Simulation summary

C* on Mo(321) with 9.0 pre-adsorbed C* per nm², simulation cell of 1.11 nm² in the surface plane by rev-vdW-DF2 (remark: the surface itself rearranges; the layer rearranges into a higher form than its reference, and a lower one may exist; the search may have missed a lower arrangement of the layer; may include a further rebuilding of the surface) -> shortest bond from adsorbate C to surface Mo 2.04 Å